At the transition-state theory on optB88-vdW//r²SCAN+rVV10 level, the reaction [C5H8N]* + Hf(NMe2)4 → NMe2* + [C5H8N]Hf(NMe2)3* (Hf(NMe2)4 = tetrakis(dimethylamido)hafnium) at a full inhibitor layer of pentanenitrile (bound by BuCN → C5H8N* + ½ H2; 2.7 per nm²) on clean W(110) surface (A = 1.48 nm², P = 10 Pa) (remark: not checked against measurements; the top may be a constrained point on the way into the layer; with estimated vibrations) shows a log10 of the forward rate constant from the adsorbed state (s⁻¹) at 250 °C of -6.6.

At the transition-state theory on rev-vdW-DF2//r²SCAN+rVV10 level, the reaction [C6H6N]* + HfCp2Me2 → Me* + [C6H6N]Hf(C5H5)2Me* (HfCp2Me2 = bis(cyclopentadienyl)dimethylhafnium) at a full inhibitor layer of aniline (bound by aniline → C6H6N* + ½ H2; 1.9 per nm²) on clean Ru(0001) surface (A = 1.57 nm², P = 10 Pa) (remark: not checked against measurements; from a constrained structure, not a true saddle; with estimated vibrations) shows a log10 of the forward rate constant from the adsorbed state (s⁻¹) at 250 °C of 10.4.

According to transition-state theory on optB88-vdW//r²SCAN+rVV10, the reaction MoO2Cl2 → MoO2Cl* + Cl* at a full inhibitor layer of butanethiol (bound by BuSH → C4H9S* + ½ H2; 5.0 per nm²), less one molecule per cell, on Mo(110) + (2×1)-O(3-fold hollow) at θ = 1/2 (A = 1.82 nm², P = 10 Pa) (remark: not checked against measurements; from a constrained structure, not a true saddle; the reference layer relaxed to a lower form; the top may be a constrained point on the way into the layer; with estimated vibrations) has a log10 of the forward rate constant from the adsorbed state (s⁻¹) at 400 °C of 7.5.

According to transition-state theory on optB88-vdW//r²SCAN+rVV10, the reaction Ru(tmm)(CO)3 → Ru(tmm)(CO)2* + CO (Ru(tmm)(CO)3 = tricarbonyl(trimethylenemethane)ruthenium) at a full inhibitor layer of butanethiol (bound by BuSH + F* → C4H9S* + HF; 4.2 per nm²) on amorphous HfO$_2$ surface with 6.7 F atoms per nm² (A = 1.19 nm², P = 10 Pa) (remark: not checked against measurements; a higher saddle may lie on the way; a surface atom is drawn up, over an unknown barrier; an unconfirmed saddle; one patch of a glass that a learned potential made; the slab has a lower form; with estimated vibrations) has a log10 of the forward rate constant from the adsorbed state (s⁻¹) at 250 °C of -16.1.

At the transition-state theory on rev-vdW-DF2//r²SCAN+rVV10 level, the reaction O-[C4H12NSi]* + WF6 → O-WF5* + [C4H12NSi]F at a full inhibitor layer of bis(dimethylamino)dimethylsilane (bound by SiMe2(NMe2)2 + H* → SiC4H12N* + C2H7N; 1.8 per nm²) on OH-terminated amorphous Al$_2$O$_3$ (7.2 OH nm⁻²) (A = 1.11 nm², P = 10 Pa) (remark: not checked against measurements; an unconfirmed saddle; one patch of a glass that a learned potential made; the slab has a lower form; with estimated vibrations) shows a log10 of the forward rate constant from the adsorbed state (s⁻¹) at 400 °C of 0.5.

According to transition-state theory on ωB97M-V//r²SCAN+rVV10, the reaction O-H* + RuCpEt(CO)2 → O-Ru(C5H5)(CO)2* + C2H6 (RuCpEt(CO)2 = dicarbonyl(cyclopentadienyl)(ethyl)ruthenium) at a full inhibitor layer of acetic acid (bound by AcOH + OH* → C2H3O2* + H2O; 3.4 per nm²), less one molecule per cell, on OH-terminated amorphous SiO$_2$ (4.1 OH nm⁻²) (A = 1.45 nm², P = 10 Pa) (remark: not checked against measurements; one patch of a glass that a learned potential made; the slab has a lower form; with estimated vibrations) has a log10 of the forward rate constant from the adsorbed state (s⁻¹) at 250 °C of -2.1.

At the transition-state theory on HSE06-D3(BJ)//r²SCAN+rVV10 level, the reaction MoCl5 → MoCl4* + Cl* at a full inhibitor layer of 3-hexyne (bound by hexyne + H* → C6H11*; 2.7 per nm²), less one molecule per cell, on a-WO$_3$ with 4.1 OH/nm² (W native oxide model) (A = 1.46 nm², P = 10 Pa) (remark: not checked against measurements; one patch of a glass that a learned potential made; with estimated vibrations) shows a log10 of the forward rate constant from the adsorbed state (s⁻¹) at 400 °C of 5.8.

According to transition-state theory on optB88-vdW//r²SCAN+rVV10, the reaction Si-H* + Mo(PhEt)2 → Si-Mo(PhEt)(PhEt·H)* (Mo(PhEt)2 = bis(ethylbenzene)molybdenum) on 4H-SiC(0001), with one H on each top Si atom (0.98 nm² cell, gas at 10 Pa) (remark: r2SCAN+rVV10 missed its lab check on sticking probabilities; a higher saddle may lie on the way; a lower path may exist; crowded by its periodic images; on the hexagonally stacked one of this polytype's two terraces; other bonds change too; with estimated vibrations) has a log10 of the forward rate constant from the adsorbed state (s⁻¹) at 250 °C of -16.1.

According to transition-state theory on optB88-vdW//r²SCAN+rVV10, the reaction [CH3O]* + Ru(PhEt)(Et-chd) → [CH3O]Ru(PhEt)* + Et-chd (Ru(PhEt)(Et-chd) = (1-ethyl-1,4-cyclohexadiene)(ethylbenzene)ruthenium) at a full inhibitor layer of trimethoxy(propyl)silane (bound by Si(nPr)(OMe)3 → SiC5H13O2* + CH3O*; 1.7 per nm²), less one molecule per cell, on bare TiN(100) (1.78 nm² cell, gas at 10 Pa) (remark: not checked against measurements; a spectator ligand has slipped on or left its metal; from a constrained structure, not a true saddle; with estimated vibrations) has a log10 of the forward rate constant from the adsorbed state (s⁻¹) at 250 °C of -13.2.

At the transition-state theory on HSE06-D3(BJ)//r²SCAN+rVV10 level, the reaction Si-H* + HfCp(NMe2)3 → Si-NMe2* + HfH(C5H5)(NMe2)2 (HfCp(NMe2)3 = (cyclopentadienyl)tris(dimethylamido)hafnium) on β-Si$_3$N$_4$(0001) functionalized with Si-H (6.0 nm⁻²) and NH (6.0 nm⁻²) (A = 1.50 nm², P = 10 Pa) (remark: r2SCAN+rVV10 missed its lab check on sticking probabilities; with estimated vibrations) shows a log10 of the forward rate constant from the adsorbed state (s⁻¹) at 250 °C of -6.7.

According to transition-state theory on HSE06-D3(BJ)//r²SCAN+rVV10, the reaction O-H* + Ru(EtCp)2 → O-Ru(EtCp)* + EtCpH (Ru(EtCp)2 = bis(ethylcyclopentadienyl)ruthenium) on Cu$_2$O(100) with 5.6×10¹⁴ cm⁻² bridging OH (copper native oxide model) (A = 1.43 nm², P = 10 Pa) (remark: r2SCAN+rVV10 missed its lab check on sticking probabilities) has a log10 of the forward rate constant from the adsorbed state (s⁻¹) at 250 °C of -10.4.

At the transition-state theory on rev-vdW-DF2//r²SCAN+rVV10 level, the reaction Ru(tmm)(CO)3 → Ru(tmm)(CO)2* + CO (Ru(tmm)(CO)3 = tricarbonyl(trimethylenemethane)ruthenium) at a full inhibitor layer of (dimethylamino)trimethylsilane (bound by SiMe3(NMe2) + H* → SiC3H9* + C2H7N; 2.7 per nm²) on native oxide of molybdenum, modeled as amorphous MoO$_3$ with 4.1 OH per nm² (A = 1.46 nm², P = 10 Pa) (remark: not checked against measurements; one patch of a glass that a learned potential made; with estimated vibrations) shows a log10 of the forward rate constant from the adsorbed state (s⁻¹) at 250 °C of -5.7, a lg(k$_{rev}$/s⁻¹), T = 250 °C of 9.7 and a log10 of the reactive sticking coefficient at 250 °C of -20.3.

According to transition-state theory on optB88-vdW//r²SCAN+rVV10, the reaction Ru(tmm)(CO)3 → Ru(tmm)(CO)2* + CO* (Ru(tmm)(CO)3 = tricarbonyl(trimethylenemethane)ruthenium) at a full inhibitor layer of pyridine (bound by pyridine → C5H4N* + ½ H2; 4.7 per nm²) on clean Cu(111) surface (A = 1.48 nm², P = 10 Pa) (remark: not checked against measurements; a higher saddle may lie on the way; a surface atom is drawn up, over an unknown barrier; an unconfirmed saddle; with estimated vibrations) has a log10 of the forward rate constant from the adsorbed state (s⁻¹) at 250 °C of -11.1, a lg(k$_{rev}$/s⁻¹), T = 250 °C of 6.5 and a log10 of the forward rate per site in s⁻¹ at 250 °C, ignoring the reverse reaction of -19.7.

At the transition-state theory on rev-vdW-DF2//r²SCAN+rVV10 level, the reaction O-H* + MoOCl4 → O-MoCl4(OH)* on amorphous Si2N2O with 1.7 NH2, 3.4 OH and 3.4 NH per nm² (1.18 nm² cell, gas at 10 Pa) (remark: this method missed its lab check on sticking probabilities; a lower path may exist; its edge-sharing tetrahedra may be unusually reactive; one patch of a glass that a learned potential made; the slab has a lower form; with estimated vibrations) shows a log10 of the forward rate constant from the adsorbed state (s⁻¹) at 250 °C of 2.7.

According to transition-state theory on rev-vdW-DF2//r²SCAN+rVV10, the reaction Si-H* + MoOCl4 → Si-(MoOCl4·H)* on Si(100)-(2×1):H with one H per dimer atom (A = 1.18 nm², P = 10 Pa) (remark: this method missed its lab check on sticking probabilities; a higher saddle may lie on the way; an electron probably moves on adsorption; its electronic state is in doubt; with estimated vibrations) has a log10 of the forward rate constant from the adsorbed state (s⁻¹) at 250 °C of 5.5.

According to transition-state theory on optB88-vdW//r²SCAN+rVV10, the reaction O-H* + SiMe3(NMe2) → O-SiMe3* + HNMe2 (SiMe3(NMe2) = (dimethylamino)trimethylsilane) on OH-terminated amorphous Ta$_2$O$_5$ (4.7 OH nm⁻²) (A = 1.27 nm², P = 10 Pa) (remark: r2SCAN+rVV10 missed its lab check on sticking probabilities; a lower path may exist; one patch of a glass that a learned potential made; the slab has a lower form) has a log10 of the forward rate constant from the adsorbed state (s⁻¹) at 250 °C of 7.3, a lg(k$_{rev}$/s⁻¹), T = 250 °C of 1.8 and a log10 of the reactive sticking coefficient at 250 °C of -0.7.